Rh2MnSb in Fm-3m, on the lattice of MnCo2Sb | PBEsol (remark: without LO-TO splitting) | highest zone-center phonon: 272 cm-1